Simulation summary

Li2S [P-3m1, #164], (10-11) surface by DFT-r2SCAN (remark: perhaps lowered by a distortion) => surface energy 0.3 J/m2
V6SiC3 [P21/m, #11], (10-1) surface by DFT-r2SCAN => surface energy 2.3 J/m2
Sn4CrTi [P6222, #180], (10-10) surface by DFT-r2SCAN => surface energy 0.8 J/m2
wurtzite HgSe, (11-20) surface by DFT-r2SCAN => surface energy 0.2 J/m2